Calculated properties

adsorbed CCHC(C)CHCHCC on Ru(0001) with preadsorbed O at 3.9 atoms/nm², slab area 1.02 × 10⁻¹⁴ cm² per cell
functional: rev-vdW-DF2
remark: this method missed its lab check on clean surfaces; the layer rearranges into a higher form than its reference, and a lower one may exist
energy of formation from CH4(g) and H2(g): 9.59 eV
change in adsorption energy relative to the clean surface (positive = weaker binding): 1.38 eV

MoCp(NO) adsorbed on Mo(321)
functional: RPBE//rev-vdW-DF2
remark: the same calculation in rev-vdW-DF2 missed its lab check; some starts fell apart, so it may be short-lived
ΔE_f (vs. Mo(s), CH4(g), NH3(g), H2O(g), H2(g)): 7.02 eV

CoH(PF2)(PF3)/CoAl(110) with mixed Al/Co termination
functional: r2SCAN+rVV10//rev-vdW-DF2
remark: the same calculation in rev-vdW-DF2 missed its lab check; the slab's lower magnetic state isn't used
ΔE_form (ref. Co(s), HF(g), PH3(g), H2(g)): -5.72 eV

Si adatom on the Al-terminated (110) surface of Al3Ti
functional: rev-vdW-DF2
remark: this method missed its lab check
energy of formation from SiH4(g) and H2(g): -0.25 eV

O-O dimer formed by self-trapped holes (peroxide, defect charge +2) in a-InGaZnO4 prepared at a cooling rate of 270 K/ps, on atoms within a few Å of an O site at the top of the valence band, originally bonded to Ga at 1.86 Å, Zn at 1.93 Å, In at 2.09 Å, Fermi level at the conduction band minimum, against the perfect film
functional: r2SCAN
remark: a learned potential made the glass; not checked against measurements, and a related check on crystals missed; one site in one model; the holes would rather be in the valence band
formation energy at charge +2: 3.17 eV

PH adsorbed on Si-terminated CoSi2(111)
functional: RPBE//rev-vdW-DF2
remark: the same calculation in rev-vdW-DF2 missed its lab check
energy of formation from PH3(g) and H2(g): -0.52 eV

Ti(CH3)Cl2 adsorbed on C54-TiSi2(111) with Si termination
functional: RPBE//rev-vdW-DF2
remark: the same calculation in rev-vdW-DF2 missed its lab check; a pose that displaces a surface atom is lower
ΔE_form (ref. Ti(s), CH4(g), HCl(g), H2(g)): -1.55 eV

atomic H adsorbed on Rh(111) precovered with 3.0 CH2CHCH2 per nm², 1.01 nm² cell
functional: r2SCAN+rVV10//rev-vdW-DF2
remark: the same calculation in rev-vdW-DF2 missed its lab check on clean surfaces; the slab's lower magnetic state isn't used
formation energy relative to H2(g): -0.62 eV
change in adsorption energy relative to the clean surface (positive = weaker binding): 0.01 eV